LDA gives Co2PtAl in I4/mmm a density of states within about 0.2 eV of the Fermi level of 1.086 states/eV per atom, a mean Fermi velocity of 2.481 10⁵ m/s, a spin polarisation near the Fermi level of -57.45 % and a largest spin moment on one atom of 1.304 μB. r2SCAN+D3(BJ) predicts that ReMoS$_4$ in Pm, monoclinic has a density of states within about 0.2 eV of the Fermi level of 0.502 states/eV per atom. PBE+rVV10L predicts that a 2D sheet of ReSTe in P6$_3$mc, hexagonal (2 ML) has a density of states within about 0.2 eV of the Fermi level of 0.837 states/eV per atom. LDA predicts that a (110)-oriented ZnMn surface in Pm-3m, cubic (film 8.3 angstroms in thickness) has a density of states within about 0.2 eV of the Fermi level of 0.922 states/eV per atom, a spin polarisation near the Fermi level of -59.49 % and a largest spin moment on one atom of 3.615 μB. PBEsol predicts that a (001)-oriented rutile vanadium dioxide surface (film 5.6 angstroms in thickness) has a density of states within about 0.2 eV of the Fermi level of 0.491 states/eV per atom, a spin polarisation near the Fermi level of 93.27 % and a largest spin moment on one atom of 0.809 μB. RPBE gives iron selenide (FeSe) in P4/nmm, tetragonal (remark: doubtful) a density of states within about 0.2 eV of the Fermi level of 0.756 states/eV per atom and a mean Fermi velocity of 2.492 10⁵ m/s. revPBE predicts that the (100) surface of CaCo2P2 in I4/mmm (5.8 Å film) has a density of states within about 0.2 eV of the Fermi level of 0.519 states/eV per atom and a largest spin moment on one atom of 0.002 μB. PBEsol predicts that a (010)-oriented Ti$_3$CN$_2$ surface in Cmmm, orthorhombic (film 19.1 angstroms in thickness) has a density of states within about 0.2 eV of the Fermi level of 0.342 states/eV per atom.